r2SCAN + spin-orbit coupling predicts that hole carriers in Cs2PdSb2 in Cmcm, #63 (remark: The undoped crystal's own electrons and holes change the coefficient by 10 μV/K or more up to 10¹⁹ per cm³ at 900 K, and the second set's often at heavier doping and lower temperature too. Those values, of which some even have their sign reversed, hang on the gap, and on giving electrons and holes the same relaxation time. HSE06 gives these bands a gap of 1.23 eV) has a thermoelectric power at 900 K and a carrier density of 1e+18 cm⁻³ of -219 μV/K, a thermoelectric power at 900 K and a carrier density of 1e+19 cm⁻³ of 460 μV/K, a thermoelectric power at 900 K and a carrier density of 1e+20 cm⁻³ of 383 μV/K and a thermoelectric power at 900 K and a carrier density of 1e+21 cm⁻³ of 192 μV/K.
HSE06 + spin-orbit coupling predicts that electron carriers in ScTaO4 (scandium orthotantalate) in Pnc2, #30 has a thermoelectric power at 900 K and a carrier density of 1e+18 cm⁻³ of -744 μV/K, a thermoelectric power at 900 K and a carrier density of 1e+19 cm⁻³ of -546 μV/K, a thermoelectric power at 900 K and a carrier density of 1e+20 cm⁻³ of -351 μV/K and a thermoelectric power at 900 K and a carrier density of 1e+21 cm⁻³ of -173 μV/K.